DFT results

- CsCl-type NiAl(110) / C11b WSi2(110) junction, stacking from bottom to top, 8:5 coincidence cell, strain ≤ 1.6%, close-packed rows rotated by 24° from one crystal to the next: r2SCAN meta-GGA (remark: an idealized interface) areal net Bader charge density of the lower NiAl slab 1.7 e/nm², Q_Bader/A of the upper WSi2 -1.7 e/nm²